First-principles data

When Cd incorporated on the Ag sublattice (Cd(Ag)) in AgPd4Sr (space group F-43m, no. 216) (with 25% cadmium) is calculated with OFR2, the density of electronic states g(E) within roughly 0.4 eV on either side of the Fermi level is 0.618 states/eV per atom.

We ran BEEF-vdW on Al4Ru2Co4WTi (space group Pmm2, no. 25) and found that its density of electronic states g(E) within roughly 0.4 eV on either side of the Fermi level is 0.541 states/eV per atom, its spin polarization ratio near the Fermi energy is 22.44 % and its highest spin magnetic moment among all atomic sites is 1.053 Bohr magnetons.

We ran PBEsol on RuMgLi2O4 (space group P2/m, no. 10) and found that its density of electronic states g(E) within roughly 0.4 eV on either side of the Fermi level is 0.314 states/eV per atom, its spin polarization ratio near the Fermi energy is -70.27 % and its highest spin magnetic moment among all atomic sites is 1.232 Bohr magnetons.

When O substituting for N (site 1 of 3) in VW5N6 (space group P-6m2) (1 in 24) is calculated with HSE06, the density of electronic states g(E) within roughly 0.4 eV on either side of the Fermi level is 0.369 states/eV per atom.

When a neutral La monovacancy (V(La)) in AgLaMgCa (space group P4mm, no. 99) (calculated in a cell of 32 atoms) is calculated with LDA, the density of electronic states g(E) within roughly 0.4 eV on either side of the Fermi level is 0.860 states/eV per atom.

We ran vdW-DF-C09 on Sn4Ni4Ca3 (space group I-43m, no. 217) and found that its density of electronic states g(E) within roughly 0.4 eV on either side of the Fermi level is 0.629 states/eV per atom.

When VTiTa3C5 (space group R3m, no. 160) is calculated with optB86b-vdW, the density of electronic states g(E) within roughly 0.4 eV on either side of the Fermi level is 0.364 states/eV per atom.

We ran MS-B86bl on Au incorporated on the Ru sublattice (Au(Ru)) in Ga6IrRuBa2 (space group Fm-3m, no. 225) (1 out of 4) and found that its density of electronic states g(E) within roughly 0.4 eV on either side of the Fermi level is 0.375 states/eV per atom.

We ran TASK on a neutral Np vacancy in NpAl2 (space group Fd-3m) (24-atom cell) (remark: doubtful: the cells may be in different spin or electronic states, so their differences needn't come from the stated change) and found that its density of electronic states g(E) within roughly 0.4 eV on either side of the Fermi level is 0.890 states/eV per atom, its spin polarization ratio near the Fermi energy is 59.76 %, its total magnetic moment per cell is 31.76 Bohr magnetons and its highest spin magnetic moment among all atomic sites is 4.190 Bohr magnetons.

When Br incorporated on the S sublattice (Br(S)) (site 1 of 2) in PtSnS2Te2 (space group P3m1, no. 156) (1 out of 8) is calculated with vdW-DF3-opt1, the density of electronic states g(E) within roughly 0.4 eV on either side of the Fermi level is 0.385 states/eV per atom.

When a neutral Y-on-Ir antisite in Y2IrIn (space group P4/mmm) (32-atom cell) is calculated with r2SCAN, the density of electronic states g(E) within roughly 0.4 eV on either side of the Fermi level is 0.575 states/eV per atom.

We ran HSE06 on Au incorporated on the Co sublattice (Au(Co)) in Pd3CoSi4 (space group Pm, no. 6) (1 out of 4) and found that its density of electronic states g(E) within roughly 0.4 eV on either side of the Fermi level is 0.217 states/eV per atom.

When a neutral Mo-on-vanadium antisite (Mo(V)) (next to 8 Mo and 6 V) in PdMo2V3 (space group P4/mmm, no. 123) (calculated in a cell of 24 atoms) is calculated with HSE06, the density of electronic states g(E) within roughly 0.4 eV on either side of the Fermi level is 0.739 states/eV per atom.

When a neutral Pb monovacancy (V(Pb)) in Pb3La5Sb (space group P63/mcm, no. 193) (calculated in a cell of 36 atoms) is calculated with PBEsol, the density of electronic states g(E) within roughly 0.4 eV on either side of the Fermi level is 0.983 states/eV per atom.

When Pt3IrSc2 (space group R-3m, no. 166) is calculated with LDA, the density of electronic states g(E) within roughly 0.4 eV on either side of the Fermi level is 0.854 states/eV per atom.

When U3As4 (space group I-43d, no. 220) is calculated with mBEEF, the density of electronic states g(E) within roughly 0.4 eV on either side of the Fermi level is 1.683 states/eV per atom, the spin polarization ratio near the Fermi energy is 93.83 % and the highest spin magnetic moment among all atomic sites is 2.009 Bohr magnetons. Experimentally, it has an ordered moment of 1.82 μB (Th3P4 type, for U, net moment along [111]).

We ran HSE06 on Sr incorporated on the Sc sublattice (Sr(Sc)) in AlB2-type ScB2 (space group P6/mmm, no. 191) (1 out of 8) and found that its density of electronic states g(E) within roughly 0.4 eV on either side of the Fermi level is 0.224 states/eV per atom.

When AgAuYCa (space group F-43m, no. 216) is calculated with BLYP, the density of electronic states g(E) within roughly 0.4 eV on either side of the Fermi level is 0.680 states/eV per atom.

We ran PBEsol on a neutral Rh vacancy in SrRhGa3 (space group I4mm) (25-atom cell) and found that its density of electronic states g(E) within roughly 0.4 eV on either side of the Fermi level is 0.520 states/eV per atom.

When a neutral Zn monovacancy (V(Zn)) in SnZnTi2 (space group P4/mmm, no. 123) (calculated in a cell of 32 atoms) is calculated with HSEsol, the density of electronic states g(E) within roughly 0.4 eV on either side of the Fermi level is 0.547 states/eV per atom.

We ran rVV10 on VBaO3 (space group R-3m, no. 166) and found that its density of electronic states g(E) within roughly 0.4 eV on either side of the Fermi level is 0.395 states/eV per atom.

We ran HSE06+D3(BJ) on I incorporated on the Te sublattice (I(Te)) (next to 1 Sn, 1 Ti and 1 Zr) in SnTiZr2Te8 (space group P2/m, no. 10) (1 out of 16) and found that its density of electronic states g(E) within roughly 0.4 eV on either side of the Fermi level is 0.264 states/eV per atom.

We ran PBEsol on Ru7Rh2Pt5 (space group P3m1) and found that its density of electronic states g(E) within roughly 0.4 eV on either side of the Fermi level is 1.177 states/eV per atom.

We ran r²SCAN+D3(BJ) on Bi substituting for Te (site 3 of 3) in HfZr2Se3Te3 (space group P3m1) (1 in 12) and found that its density of electronic states g(E) within roughly 0.4 eV on either side of the Fermi level is 0.243 states/eV per atom.